Computed values

Within DD-PBE0 on HSE06 geometries, the carbon–titanium complex (C_O–Ti_Hf) in ferroelectric orthorhombic HfO2 (charge -1, spin 1/2, on the O site with 3 Hf at a mean 2.10 Å, about C1 symmetry, nucleus: O with 3 Hf at 2.04 to 2.14 Å, 2.73 Å from the atom with the most spin) (remark: this charge is never the stable one; the electron may be partly the host's own) is found to have an isotropic hyperfine parameter a for ¹⁷O of -16.8 MHz, an A_dip(¹⁷O) (A∥ = A_iso + 2A_dip) of -6.10 MHz, an electric quadrupole interaction constant eQV_zz/h of O-17 of 1.72 MHz and a local spin population from Voronoi analysis of 0.040 electrons.